Calculated properties

Compound & System & Method & Remark & Result \\
\hline
InGaZnO$_4$ in a low-density amorphous state at 5.53 g/cm³ & O atom (bonded to 1 In and 2 Ga; 2.65 Å from the defect) at an O vacancy holding one H (charge +1; as H on metal; the missing O was bonded to 2 In and 1 Ga; nearest metals Ga at 2.0 Å, In at 2.1 Å, In at 2.7 Å, Ga at 3.0 Å and Zn at 3.3 Å) & r2SCAN & not checked against measurements; a learned potential made the glass; without the cell's charged background, about 0.2 eV higher per unit of positive charge; with the core hole its sign may differ & initial-state contribution to the O 1s binding energy shift from the average over O atoms in the defect-free film 0.68 eV; initial-state oxygen 1s core-electron binding energy minus that of the same atom without the defect 0.34 eV \\
In-Zn-O in the amorphous phase (In:Zn at. ratio 1:3) & O atom (bonded to 1 In and 3 Zn; 3.90 Å from the defect) at interstitial H (charge +1; as a hydroxyl; nearest metals Zn at 2.4 Å, Zn at 2.5 Å, Zn at 2.6 Å, In at 2.7 Å and Zn at 2.8 Å) & r2SCAN & not checked against measurements; a learned potential made the glass; includes a lasting rearrangement of the glass; without the cell's charged background, about 0.2 eV higher per unit of positive charge; with the core hole its sign may differ & initial-state contribution to the O 1s binding energy shift from the average over O atoms in the defect-free film 0.25 eV; initial-state oxygen 1s core-electron binding energy minus that of the same atom without the defect -0.04 eV \\
amorphous In-Ga-Zn oxide (In:Ga:Zn = 1:3:2) & O atom (bonded to 4 Zn; 3.94 Å from the defect) at an O vacancy holding two H (charge +2; as one H on metal and a hydroxyl; the missing O was bonded to 2 Ga and 1 Zn; nearest metals Ga at 1.9 Å, Ga at 2.0 Å, Zn at 2.9 Å, Ga at 3.3 Å and Ga at 3.3 Å) & r2SCAN & not checked against measurements; a learned potential made the glass; without the cell's charged background, about 0.2 eV higher per unit of positive charge; with the core hole its sign may differ & initial-state contribution to the O 1s binding energy shift from the average over O atoms in the defect-free film 0.09 eV; initial-state oxygen 1s core-electron binding energy minus that of the same atom without the defect 0.36 eV \\
amorphous indium gallium zinc oxide with an atomic ratio of In:Ga:Zn = 5:1:3 & O atom (bonded to 2 In and 2 Zn; to 3 In and 2 Zn without the defect; 2.70 Å from the defect) at an O vacancy holding two H (charge 0; as two H on metals; the missing O was bonded to 3 In and 1 Zn; nearest metals In at 2.0 Å, In at 2.5 Å, Zn at 2.5 Å, In at 2.7 Å and In at 2.8 Å) & r2SCAN & not checked against measurements; a learned potential made the glass; includes a lasting rearrangement of the glass; with the core hole its sign may differ & initial-state contribution to the O 1s binding energy shift from the average over O atoms in the defect-free film 0.21 eV; initial-state oxygen 1s core-electron binding energy minus that of the same atom without the defect 0.38 eV \\
amorphous In-Ga-Zn oxide (In:Ga:Zn = 1:1:2) & O atom (bonded to 1 In and 3 Zn; 3.32 Å from the defect) at an O vacancy (charge 0; the missing O was bonded to 1 Ga and 2 Zn; nearest metals Ga at 1.5 Å, Zn at 1.6 Å, Zn at 1.7 Å, Zn at 3.2 Å and Ga at 3.3 Å) & r2SCAN & not checked against measurements; a learned potential made the glass; with the core hole its sign may differ & initial-state contribution to the O 1s binding energy shift from the average over O atoms in the defect-free film -0.26 eV; initial-state oxygen 1s core-electron binding energy minus that of the same atom without the defect -0.04 eV \\
amorphous indium gallium zinc oxide with an atomic ratio of In:Ga:Zn = 2:1:1 & O atom (bonded to 2 In and 2 Zn; to 1 In and 3 Zn without the defect; 3.00 Å from the defect) at interstitial H (charge -1; as H on metal; nearest metals Zn at 1.6 Å, Zn at 1.7 Å, In at 2.6 Å, Ga at 2.9 Å and Zn at 3.2 Å) & r2SCAN & not checked against measurements; a learned potential made the glass; usually not the lowest form at this charge; includes a lasting rearrangement of the glass; without the cell's charged background, about 0.2 eV higher per unit of positive charge; with the core hole its sign may differ & initial-state contribution to the O 1s binding energy shift from the average over O atoms in the defect-free film 0.30 eV; initial-state oxygen 1s core-electron binding energy minus that of the same atom without the defect 0.27 eV \\
amorphous indium gallium zinc oxide with an atomic ratio of In:Ga:Zn = 2:1:2 & O atom (bonded to 2 In, 1 Ga and 1 Zn; 2.91 Å from the defect) at an O vacancy (charge 0; the missing O was bonded to 2 In and 2 Zn; nearest metals Zn at 1.6 Å, Zn at 1.7 Å, In at 1.9 Å, In at 2.6 Å and Ga at 3.4 Å) & r2SCAN & not checked against measurements; a learned potential made the glass; with the core hole its sign may differ & initial-state contribution to the O 1s binding energy shift from the average over O atoms in the defect-free film 0.06 eV; initial-state oxygen 1s core-electron binding energy minus that of the same atom without the defect 0.00 eV \\
amorphous indium gallium zinc oxide with an atomic ratio of In:Ga:Zn = 1:2:1 & O atom (neighbours Ga at 1.88 Å (which has 5 O), Zn at 1.89 Å (3 O), Zn at 2.11 Å (4 O), In at 2.36 Å (6 O); 2.41 Å from the defect) at an O vacancy holding one H (charge +1; as H on metal; the missing O was bonded to 1 Ga and 3 Zn; nearest metals Zn at 1.7 Å, Zn at 1.9 Å, Zn at 2.1 Å, Ga at 2.7 Å and In at 3.5 Å) & r2SCAN & not checked against measurements; a learned potential made the glass; without the cell's charged background, about 0.2 eV higher per unit of positive charge; with the core hole its sign may differ & initial-state contribution to the O 1s binding energy shift from the average over O atoms in the defect-free film -0.06 eV; initial-state oxygen 1s core-electron binding energy minus that of the same atom without the defect 0.81 eV \\
a-In$_2$O$_3$ & O atom (bonded to 3 In; to 4 In without the defect; 2.15 Å from the defect) at interstitial H (charge -1; as a hydroxyl; nearest metals In at 2.7 Å, In at 2.9 Å, In at 2.9 Å, In at 3.0 Å and In at 3.2 Å) & r2SCAN & not checked against measurements; a learned potential made the glass; the structure isn't a minimum in HSE06; it may ionize in a larger cell; metals trap two of the electrons, and in HSE06 such forms are almost never as stable as charge +1; includes a lasting rearrangement of the glass; without the cell's charged background, about 0.2 eV higher per unit of positive charge; with the core hole its sign may differ & initial-state contribution to the O 1s binding energy shift from the average over O atoms in the defect-free film -0.60 eV; initial-state oxygen 1s core-electron binding energy minus that of the same atom without the defect -0.58 eV \\
amorphous indium gallium zinc oxide with an atomic ratio of In:Ga:Zn = 3:1:2 & O atom (bonded to 2 In and 1 Ga; 3.05 Å from the defect) at an O vacancy (charge +2; the missing O was bonded to 2 In and 2 Zn; nearest metals Zn at 2.1 Å, In at 2.4 Å, In at 2.5 Å, Zn at 2.5 Å and In at 3.2 Å) & r2SCAN & not checked against measurements; a learned potential made the glass; without the cell's charged background, about 0.2 eV higher per unit of positive charge; with the core hole its sign may differ & initial-state contribution to the O 1s binding energy shift from the average over O atoms in the defect-free film -0.27 eV; initial-state oxygen 1s core-electron binding energy minus that of the same atom without the defect -0.25 eV \\
amorphous indium gallium zinc oxide with an atomic ratio of In:Ga:Zn = 4:2:3 & O atom (neighbours Zn at 1.80 Å (which has 3 O), In at 2.07 Å (6 O), In at 2.14 Å (6 O)), sample 1, generated by quenching, no defect introduced & r2SCAN & not checked against measurements; a learned potential made the glass & initial-state contribution to the O 1s binding energy shift from the average over O atoms in the defect-free film 0.10 eV \\
amorphous indium gallium zinc oxide with an atomic ratio of In:Ga:Zn = 4:1:1 & O atom (bonded to 3 In; 2.92 Å from the defect) at interstitial H (charge -1; as H on metal; nearest metals Zn at 1.7 Å, In at 2.1 Å, Ga at 2.2 Å, In at 3.2 Å and In at 3.7 Å) & r2SCAN & not checked against measurements; a learned potential made the glass; usually not the lowest form at this charge; includes a lasting rearrangement of the glass; without the cell's charged background, about 0.2 eV higher per unit of positive charge; with the core hole its sign may differ & initial-state contribution to the O 1s binding energy shift from the average over O atoms in the defect-free film 0.10 eV; initial-state oxygen 1s core-electron binding energy minus that of the same atom without the defect 0.22 eV \\